Computed values

formula; space group; system; functional; ⟨dNN⟩ [Å]; avg. NN distance at the Fe site (12 neighbors) [Å]
FeIr3; P6_3/mmc, hexagonal; same cell size and shape as WIr3; DFT (PBEsol); 2.690; 2.718